{"compound": "Ir3ZnGa2", "space_group": "P4/mmm", "method": "r2SCAN", "density of states within about 0.2 eV of the Fermi level [states/eV per atom]": 0.162}
{"compound": "Ru3Cu2Al5", "space_group": "P2/m", "method": "HSE06", "remark": "doubtful", "density of states within about 0.2 eV of the Fermi level [states/eV per atom]": 0.200}
{"compound": "CaPdAu4", "space_group": "F-43m", "method": "OFR2", "density of states within about 0.2 eV of the Fermi level [states/eV per atom]": 0.213}
{"compound": "BaCuAs2", "space_group": "Cmcm", "system": "(001)-plane biaxial strain: -1.5%, cell clamped out of plane", "method": "r2SCAN", "density of states within about 0.2 eV of the Fermi level [states/eV per atom]": 0.311, "mean in-plane stress, positive in tension [GPa]": -2.341}